tetragonal PuTe₂ (plutonium ditelluride) [P4/nmm], neutral plutonium vacancy defect (Vac_{Pu}), 24-atom supercell, Te-rich conditions by SevenNet-0 (machine-learned potential) -> energy of formation 0.2 eV
LaRh2P2 [I4/mmm], neutral P-on-Rh antisite (4-fold site), 30-atom cell, from the pure elements by HSE06 (remark: doubtful: it includes the strain energy of another functional's geometry) -> energy of formation 2.0 eV
monoclinic As2 Ga4 In1 Sb3 [Cm], neutral antimony vacancy defect (Vac_{Sb}) (next to 4 Ga), 30-atom supercell, referenced to the pure elements by PET-OMAD-S (machine-learned potential) -> energy of formation 2.8 eV
orthorhombic In5 Sn1 Y2 [Pbam], neutral oxygen in an interstitial position (Oᵢ), 32-atom supercell, referenced to the pure elements by MACE-MPA-0 (machine-learned potential) -> energy of formation -2.7 eV
monoclinic Nb1 Pt2 S8 Sn1 [C2/m], neutral sulfur vacancy defect (Vac_{S}) (site 3 of 4), 24-atom supercell, referenced to the pure elements by optB88-vdW -> energy of formation 2.4 eV
WPt6Au [P4/mmm], neutral W-on-Au antisite, 32-atom cell, from the pure elements by PET-MAD-S 1.6 (machine-learned potential) -> energy of formation 0.1 eV
trigonal Co1 Si4 [P3₁21], neutral cobalt vacancy defect (Vac_{Co}), 30-atom supercell, Si-rich conditions by optPBE-vdW -> energy of formation 2.7 eV
rhombohedral Sc2 Zn2 Zr3 [R3m], neutral zinc vacancy defect (Vac_{Zn}) (next to 6 Sc, 3 Zn and 2 Zr), 28-atom supercell, referenced to the pure elements by r2SCAN -> energy of formation 2.1 eV
cubic Au1 Cr4 In1 S8 [F4̄3m], neutral antisite gold on the chromium sublattice (Au_{Cr}), 28-atom supercell, referenced to the pure elements by PET-OMat-S (machine-learned potential) -> energy of formation 2.8 eV
orthorhombic S1 Se1 Te1 Zn3 [Imm2], neutral selenium vacancy defect (Vac_{Se}), 30-atom supercell, referenced to the pure elements by r2SCAN (remark: doubtful: it includes the strain energy of another functional's geometry) -> energy of formation 3.8 eV
trigonal In2 Pd2 Sc1 [P3̄m1], neutral antisite scandium on the indium sublattice (Sc_{In}), 30-atom supercell, referenced to the pure elements by PET-OMat-S (machine-learned potential) -> energy of formation -0.1 eV
AuCuNi3Sn2 [P1], neutral Sn-on-Au antisite, 35-atom cell, from the pure elements by optB88-vdW (remark: doubtful: it includes the strain energy of another functional's geometry) -> energy of formation 0.2 eV
TaIr [P4/mmm], neutral Ta vacancy, 32-atom cell, Ta-rich by PBEsol -> energy of formation 2.8 eV
rhombohedral Al2 C3 Nb2 Ti3 [R3̄m], neutral nitrogen in an interstitial position (Nᵢ), 40-atom supercell, referenced to the pure elements by r2SCAN+D3(BJ) -> energy of formation -0.5 eV
BaWN3 [P1], neutral Ba vacancy (site 1 of 2), 30-atom cell, from the pure elements by LDA (remark: doubtful: it includes the strain energy of another functional's geometry) -> energy of formation 6.3 eV
CuGaAl [P4/nmm], neutral Cu-on-Al antisite, 24-atom cell, from the pure elements by r2SCAN (remark: doubtful) -> energy of formation 0.9 eV
hexagonal Al1 B1 Ni3 Y1 [P6/mmm], neutral antisite aluminum on the yttrium sublattice (Al_{Y}) (next to 6 B, 12 Ni and 2 Y), 36-atom supercell, referenced to the pure elements by SevenNet-l3i5 (machine-learned potential) -> energy of formation 1.4 eV
tetragonal Ba1 O8 Sr1 W2 [I4̄m2], neutral oxygen vacancy defect (Vac_{O}) (site 1 of 2), 36-atom supercell, referenced to the pure elements by rev-vdW-DF2 (remark: doubtful: it includes the strain energy of another functional's geometry) -> energy of formation 5.4 eV
tetragonal Ga4 La3 Y1 [P4/mmm], neutral carbon in an interstitial position (Cᵢ), 32-atom supercell, referenced to the pure elements by r2SCAN+SOC (remark: doubtful: it includes the strain energy of another functional's geometry) -> energy of formation 0.1 eV
monoclinic Pb4 S7 Sn3 [Cm], neutral antisite tin on the lead sublattice (Sn_{Pb}) (site 3 of 4), 42-atom supercell, referenced to the pure elements by r2SCAN -> energy of formation 0.6 eV
monoclinic Br5 Cs2 Tl3 [C2/m], neutral thallium vacancy defect (Vac_{Tl}) (6-fold site), 30-atom supercell, referenced to the pure elements by optPBE-vdW (remark: doubtful: it includes the strain energy of another functional's geometry) -> energy of formation 2.4 eV
trigonal Ag1 F6 Rb1 Si1 [P312], neutral hydrogen in an interstitial position (Hᵢ), 27-atom supercell, referenced to the pure elements by r2SCAN -> energy of formation 0.8 eV
tetragonal Br4 Cl2 Pd1 Rb2 [I4/mmm], neutral antisite palladium on the bromine sublattice (Pd_{Br}), 36-atom supercell, referenced to the pure elements by r2SCAN (remark: doubtful) -> energy of formation 0.5 eV
Sr3PbTe4 [P4/mmm], neutral Sr interstitial, 32-atom cell, from the pure elements by HSE06 (remark: doubtful: it includes the strain energy of another functional's geometry) -> energy of formation -0.6 eV
tetragonal Ca1 In6 Sn1 [P4/mmm], neutral indium vacancy defect (Vac_{In}) (site 1 of 2), 32-atom supercell, referenced to the pure elements by PET-OMat-S (machine-learned potential) -> energy of formation 0.5 eV
monoclinic S4 Se4 Sn3 Ta1 [P2/m], neutral selenium vacancy defect (Vac_{Se}) (next to 3 Sn), 24-atom supercell, referenced to the pure elements by HSE06+D3(BJ) (remark: doubtful: it includes the strain energy of another functional's geometry) -> energy of formation 2.3 eV
MgTi2Pd9 [P4/mmm], neutral Pd vacancy (site 3 of 4), 48-atom cell, from the pure elements by PBEsol -> energy of formation 2.1 eV
trigonal Al1 Pd3 Sc2 [P3̄m1], neutral antisite aluminum on the palladium sublattice (Al_{Pd}) (next to 1 Al, 6 Pd and 7 Sc), 48-atom supercell, referenced to the pure elements by r2SCAN+SOC (remark: doubtful: it includes the strain energy of another functional's geometry) -> energy of formation 0.9 eV
trigonal La1 Mg1 Sn1 [P31m], neutral tin vacancy defect (Vac_{Sn}) (next to 3 La and 6 Mg), 27-atom supercell, referenced to the pure elements by SevenNet-0 (machine-learned potential) -> energy of formation 2.1 eV
tetragonal Hf1 Mg1 Sc14 [P4/mmm], neutral scandium vacancy defect (Vac_{Sc}) (site 1 of 5), 32-atom supercell, referenced to the pure elements by HSE06 (remark: doubtful: it includes the strain energy of another functional's geometry) -> energy of formation 1.7 eV
In5GaP3As3 [Pm], neutral Ga-on-P antisite (site 2 of 3), 24-atom cell, from the pure elements by LDA (remark: doubtful: it includes the strain energy of another functional's geometry) -> energy of formation 1.6 eV
hexagonal Cu1 Nb1 Se2 [P6₃mc], neutral interstitial copper (Cuᵢ), 32-atom supercell, referenced to the pure elements by optB88-vdW (remark: doubtful: it includes the strain energy of another functional's geometry) -> energy of formation 1.8 eV